Calculated properties

Mo2Se3Te (P3m1, No. 156) (P3m1 order with 24% unlike pairs) was studied in LDA (remark: doubtful: it includes the strain energy of another functional's geometry), where its energy relative to the P3m1 order with 6% unlike pairs equals -0.004 meV/atom.
Within PET-MAD-S 1.6 (machine-learned potential), W2Se3Te (P-3m1, No. 164) (remark: doubtful: it includes the strain energy of another functional's geometry) is found to have an energy relative to the P3m1 order with 6% unlike pairs of 1.858 meV/atom.